DFT results

With r²SCAN, we obtain for Ca3Y4S8 (C2/m, no. 12) a formation enthalpy of -2.4 eV/atom.
With r²SCAN, we obtain for Ta4FeRh (P4/mcc) a formation enthalpy of -0.2 eV/atom.
With r2SCAN+rVV10, we obtain for Ba6Te3SeBr2 (C2/m, no. 12) a formation enthalpy of -2.1 eV/atom.
With r²SCAN, we obtain for Ni3PtCu3 (P6_3/m, no. 176) a formation enthalpy of 0.0 eV/atom.
Calculations on Rb3SeF (Pm-3m, no. 221) with r2SCAN+rVV10 yield a formation enthalpy of -1.9 eV/atom.
With r²SCAN, we obtain for FePd8Cu2 (C2/m, no. 12) a formation enthalpy of -0.1 eV/atom.
Calculations on BaSr4 (C2/m) with r²SCAN yield a formation enthalpy of 0.0 eV/atom.
Calculations on Fe3O2(O2)3 (R-3m, no. 166) with r2SCAN+U yield a formation enthalpy of -0.9 eV/atom.
Calculations on YPt2Cu3 (P6/mmm, no. 191) with r²SCAN yield a formation enthalpy of -0.6 eV/atom.
Calculations on SrCa3Au4 (P4/mmm, no. 123) with r²SCAN yield a formation enthalpy of -0.8 eV/atom.
Calculations on Zr2Co3Ni (R-3m, no. 166) with r²SCAN yield a formation enthalpy of -0.3 eV/atom.
Calculations on RbK2Cu2Cl7 (I4/mmm, no. 139) with r2SCAN+U+rVV10 yield a formation enthalpy of -1.5 eV/atom.